crystal; symmetry; system; functional; remark; result
(001)-oriented ScPdP surface; Pnma; 3.7 Å film; HISS; -; ionization potential 3.89 eV
Pd₂B; Pnnm; Ge-for-Pd substitution, 1 in 16; HSE06 hybrid DFT; -; ΔE_sub 2.45 eV
PtSn2; P21/c; (010) surface, 6.6 Å film; HISS; doubtful: it includes the strain energy of another functional's geometry; surface energy per unit area 0.87 J m⁻²
Zr2PdAu3; P4mm; neutral Zr-on-Au antisite (next to 5 Au and 5 Zr), 24-atom cell, from the pure elements; r2SCAN meta-GGA; -; energy of formation 2.12 eV
LaIr₂B₂N; I4/mmm; P-for-N substitution, 1 in 5; MACE-MPA-0 (machine-learned potential); -; ΔE_sub 2.17 eV
ordered PtNiGe₁.₂₅Si₀.₇₅; Cm; neutral Pt-on-Ge antisite (site 1 of 4), 32-atom cell; r2SCAN meta-GGA; -; D(E) averaged from about 0.4 eV below to about 0.4 eV above EF 0.322 states/eV per atom
WVS₂Se₂; P1; neutral Se vacancy (site 2 of 4), 24-atom cell; DFT-LDA; -; D(E) averaged from about 0.4 eV below to about 0.4 eV above EF 0.472 states/eV per atom
Ti₂NbNi₃Cu₃Al₃; Imm2; -; GGA-PBEsol; -; formation energy per atom -0.44 eV/atom
YSc4AlN6; P2/m; Pb substituting for Y, 1 in 4; HSE06 hybrid DFT; -; "calculated maximum gap around the Fermi energy 1.368 eV; calculated HOMO-LUMO energy gap ΔEHL 0.000 eV"
Ca₂AuAg; Fm-3m; neutral Au vacancy, 32-atom cell, from the pure elements; vdW-DF-cx; doubtful: it includes the strain energy of another functional's geometry; energy of formation 1.80 eV
(001)-oriented MgNb₂S₄ surface; Pnnm; 5.0 Å film; DFT-LDA; doubtful: it includes the strain energy of another functional's geometry; surface energy per unit area 1.66 J m⁻²
ZrTaNb₂; P4/mmm; -; DFT-LDA; -; D(E) averaged from about 0.4 eV below to about 0.4 eV above EF 1.453 states/eV per atom